{"formula": "(101)-oriented alpha-cristobalite SiO2 with 4.9 Q3 Si-OH surface sites per nm²", "case": "band of the antisymmetric Si-O stretch of O bonded to two Si (one mode per cell) at the reacting site after the step O-H* + SiMe3(NC4H8) → O-SiMe2(NC4H8)* + CH4, cell covering 1.6 square nanometres", "xc": "rev-vdW-DF2", "remark": "such values missed their lab check in r2SCAN+rVV10; the product may have lower forms", "harmonic vibrational frequency [cm-1]": 1079}
{"formula": "otherwise Cl-passivated Si(001)-(2×1) surface", "case": "band of the antisymmetric Si-Cl stretch of Cl bonded to Si (one mode per cell) at the reacting site after the step SiHCl3(g) → SiHCl2* + Cl* (at the two atoms of one dimer (bare Si and bare Si)), cell covering 2.4 square nanometres", "xc": "PBEsol", "remark": "the product may have lower forms", "harmonic vibrational frequency [cm-1]": 574}
{"formula": "GaAs", "case": "N_i, charge 0, C2v symmetry, local vibrational mode: the highest of 3, mainly a stretch of As-N", "xc": "RPBE at r2SCAN's lattice", "harmonic frequency calculated in the 64-atom host supercell with one k-point [cm-1]": 738}
{"formula": "ferroelectric orthorhombic HfO2", "case": "(N_O–Si_Hf) defect complex, charge +1, at a 3-fold site of O, C1 symmetry, local vibrational mode: the 2nd highest of 3, mainly a stretch of O-Si", "xc": "r²SCAN", "remark": "its lab check passed, but had no case like this", "harmonic frequency [cm-1]": 870, "harmonic frequency with the defect's ²⁸Si replaced by ³⁰Si [cm-1]": 864, "¹⁸O-labelled mode wavenumber in the harmonic approximation (label replacing one ¹⁶O at 1.66 Å from the Si of the defect) [cm-1]": 848}
{"formula": "pristine Ru(0001) slab", "case": "band of the umbrella of CH3 bonded to Al (one mode per cell) at the reacting site before the step AlMe2* → AlMe* + Me* (earlier: AlMe3 monomer dissociates at its bond to Me), cell covering 1.0 square nanometres", "xc": "PBEsol", "remark": "such values missed their lab check in r2SCAN+rVV10; one Me had left the Al atom beforehand, which the equation doesn't show; other bonds also changed, which the equation doesn't show", "harmonic vibrational frequency [cm-1]": 1126}
{"formula": "hydroxylated hexagonal La2O3(0001) at a coverage of 10.0 OH per nm²", "case": "band of the bend of OH bonded to Hf and two La (the highest in wavenumber of 3 such; one mode per cell) at the reacting site after the step O-H* + HfCl4 → O-HfCl3* + HCl, cell covering 1.2 square nanometres", "xc": "PBEsol", "remark": "such values missed their lab check in r2SCAN+rVV10; one of several forms of this termination; the product may have lower forms", "harmonic vibrational frequency [cm-1]": 818}
{"formula": "GaN", "case": "(B_Ga–V_Ga) defect complex, charge 0, C1 symmetry, local vibrational mode: the 5th highest of 6, in a phonon gap", "xc": "r²SCAN", "remark": "its lab check passed, but had no case like this; the ground state's spin is unsure", "harmonic frequency [cm-1]": 444, "harmonic LVM frequency for ¹⁰B instead of ¹¹B at the defect B site [cm-1]": 448}
{"formula": "4H-SiC", "case": "(F_C–O_i) defect complex, 4H polytype, charge 0, Cs symmetry, local vibrational mode: the only one, an asymmetric Si-O-Si stretch", "xc": "r²SCAN", "remark": "may lie within the host's longitudinal optical band", "harmonic frequency [cm-1]": 1011, "harmonic frequency calculated in the 96-atom host supercell with one k-point [cm-1]": 1027, "harmonic LVM frequency with the defect's ¹⁶O replaced by ¹⁸O [cm-1]": 973}
{"formula": "pristine Mo(110) slab", "case": "band of the rock of CH3 bonded to C (mixed with the twist of CH2 bonded to C and Zn; the highest in wavenumber of 5 such; one mode per cell) at the reacting site after the step ZnEt2 → ZnEt* + Et*, cell covering 1.1 square nanometres", "xc": "r2SCAN+rVV10", "remark": "such values missed their lab check in r2SCAN+rVV10; the product may have lower forms", "harmonic vibrational frequency [cm-1]": 1235, "harmonic frequency with H replaced by D [cm-1]": 970}
{"formula": "otherwise H-terminated Ge(110)", "case": "band of the wag of BH2 bonded to Ge (one mode per cell) at the reacting site after the step BH3(g) → BH2* + H* (at two bonded surface atoms (bare Ge and bare Ge)), cell covering 1.4 square nanometres", "xc": "r2SCAN+rVV10", "remark": "the product may have lower forms", "harmonic vibrational frequency [cm-1]": 861, "harmonic frequency with H replaced by D [cm-1]": 677}
{"formula": "amorphous InGaZnO4 slab bearing 6.9 OH per square nanometer of surface", "case": "band of the bend of OH bonded to Ga and In (mixed with the bend of NH bonded to C and Si; the lower in wavenumber of 2 such; one mode per cell) at the reacting site before the step O-H* + O-SiH2(NHtBu)* → (O)2SiH2* + tBuNH2 (earlier: SiH2(NHtBu)2 binds at O-H and loses NHtBu as tBuNH2), cell covering 1.2 square nanometres", "xc": "PBEsol", "remark": "such values missed their lab check in r2SCAN+rVV10; one small patch, and a learned potential made the glass", "harmonic vibrational frequency [cm-1]": 682}
{"formula": "a-Si3N4 with NH2 and NH surface densities of 4.3 and 4.3 nm⁻²", "case": "band of the antisymmetric N-H stretch of NH2 bonded to Si (the higher in wavenumber of 2 such; one mode per cell) at the reacting site before the step N-H* + SiMe3(NMe2) → N-SiMe3* + HNMe2, cell covering 1.2 square nanometres", "xc": "PBEsol", "remark": "such values missed their lab check in r2SCAN+rVV10; one small patch, and a learned potential made the glass", "harmonic vibrational frequency [cm-1]": 3508}
{"formula": "BN", "sg": "F-43m", "case": "(C_N–V_N) defect complex, charge +1, Cs symmetry, local vibrational mode: the only one, mainly a stretch of B-C", "xc": "HSE06 at r2SCAN's lattice", "remark": "may lie within the host's longitudinal optical band", "harmonic frequency [cm-1]": 1364}
{"formula": "Si0.5Ge0.5(100) with OH on the Si atom and H on the Ge atom of every dimer, alternating sides along the row", "case": "band of the bend of GeH bonded to three Si (2 modes per cell) at the reacting site after the step O-H* + MoO2Cl2 → O-MoO2Cl* + HCl, cell covering 1.2 square nanometres", "xc": "r2SCAN+rVV10", "remark": "one random arrangement of the alloy; the product may have lower forms", "intensity-weighted band centre (harmonic) [cm-1]": 565, "harmonic frequency with H replaced by D [cm-1]": 428}
{"formula": "CuAu-I ordered InGaAs2", "case": "(S_As–V_Ga) defect complex, In and Ga in alternate (001) planes (the real alloy is mostly random), charge -2, Cs symmetry, local vibrational mode: the highest of 2, mainly a stretch of Ga-S", "xc": "PBEsol at r2SCAN's lattice", "harmonic frequency calculated in the 64-atom host supercell with one k-point [cm-1]": 283}
{"formula": "InP", "case": "(Si_In–V_P) defect complex, charge 0, Cs symmetry, local vibrational mode: the highest of 6", "xc": "PBEsol at r2SCAN's lattice", "harmonic frequency calculated in the 64-atom host supercell with one k-point [cm-1]": 364}
{"formula": "hydrogen-terminated diamond (111) surface with one H on each surface C", "case": "band of the torsion of CH3 bonded to N (the higher in wavenumber of 2 such; 3 modes per cell) at the reacting site after the step C-H* + Hf(NMe2)4 → C-Hf(NMe2)3* + HNMe2, cell covering 0.9 square nanometres", "xc": "rev-vdW-DF2", "remark": "the product may have lower forms", "intensity-weighted band centre (harmonic) [cm-1]": 359}
{"formula": "pristine W(110) slab", "case": "band of the bend of CH bonded to two C and W (the 5th highest in wavenumber of 7 such; one mode per cell) at the reacting site after the step aniline → NHPh* + H* (aniline dissociates at a bond to H), cell covering 1.1 square nanometres", "xc": "r2SCAN+rVV10", "remark": "such values missed their lab check in r2SCAN+rVV10; the product may have lower forms", "harmonic vibrational frequency [cm-1]": 822}
{"formula": "bare Al(111)", "case": "band of the skeletal bend at CH bonded to two C and Ru (mixed with the bend of CH bonded to two C and Ru; skeletal bend at Ru bonded to four Al and five C; the higher in wavenumber of 2 such; 2 modes per cell) at the reacting site after the step RuCp2 → Ru(C5H5)* + C5H5*, 1.1 nm² cell", "xc": "PBEsol", "remark": "such values missed their lab check in r2SCAN+rVV10; the product may have lower forms", "intensity-weighted band centre (harmonic) [cm-1]": 794}